{"compound": "Ag2InGaSe4", "space_group": "P-3m1", "method": "SevenNet-0 (machine-learned potential)", "formation energy [eV atom⁻¹]": -0.28}
{"compound": "AgGe2P3", "space_group": "Imm2", "method": "GGA-PBEsol", "lowest Γ-point phonon frequency excluding acoustic modes (imaginary reported as negative) [cm⁻¹]": 42.30}
{"compound": "Ta2Sn3S2Se8", "space_group": "P3m1", "method": "HSE06", "DOS near EF (about ±0.4 eV) [states/eV per atom]": 0.185}
{"compound": "Hf3Ti5C4S2O2", "space_group": "Pm", "method": "GGA-PBEsol", "density ρ [g/cm³]": 7.965, "avg. NN distance rNN [angstrom]": 2.214, "unit cell dimension a [angstrom]": 5.504, "cell parameter along the b axis [angstrom]": 3.188, "lattice constant c [angstrom]": 11.08, "β (conventional cell) [degrees]": 99.72}
{"compound": "Ga4AlN2As3", "space_group": "R3m", "method": "GGA-PBEsol", "cell volume per atom [Å³/atom]": 17.6}
{"compound": "K2HfPoO6", "space_group": "Fm-3m", "method": "DSH", "calculated bandgap [eV]": 3.09}
{"compound": "Mg2ScN", "space_group": "R-3m", "method": "HSE06", "cell volume per atom [Å³/atom]": 17.7}
{"compound": "Ge3Si4C3", "space_group": "Cm", "system": "+0.5% biaxial strain parallel to (100)", "method": "r²SCAN", "DOS near EF (about ±0.2 eV) [states/eV per atom]": 0.084, "energy relative to the unstrained structure [meV/atom]": 0.476, "direction-averaged in-plane stress σip (positive for tension) [GPa]": 1.065}